DFT results

We ran r2SCAN molecular dynamics on the recoil ejection of SiH from the surface of 4H-SiC(0001) (H-covered, one H atop each uppermost Si) (kick 50° from the outward normal at a random open azimuth to the group SiH as a whole, which has 3 Si-C bonds to the surface and whose Si lies 1.49 Å below the highest atom, 0.98 nm² cell at 0 K, one trajectory after a recoil of 14.91 eV) and found that its magnetization integrated over the atomic spheres of the SiH at 105.82 fs is 0.16 Bohr magnetons, its magnetization integrated over the atomic spheres of the SiH at 150.53 fs is 0.28 Bohr magnetons and its magnetization integrated over the atomic spheres of the SiH at 213.66 fs is 0.28 Bohr magnetons.